Formula & System & Functional & Remark & Smallest-magnitude principal value of the ²⁷Al hyperfine tensor [MHz] & Intermediate-magnitude principal component of A(²⁷Al) [MHz] & Largest-magnitude principal component of A(²⁷Al) [MHz] \\
\hline
alpha-aluminum(III) oxide & Ag substitutional on Al, charge 0, spin 1, about C3 symmetry, nucleus: Al with 6 O at 1.82 to 1.99 Å, 3.25 Å from the atom with the most spin, mean of 3 alike & HSE06 hybrid DFT & the isotropic part lacks core polarization & -1.93 & -2.89 & -3.31 \\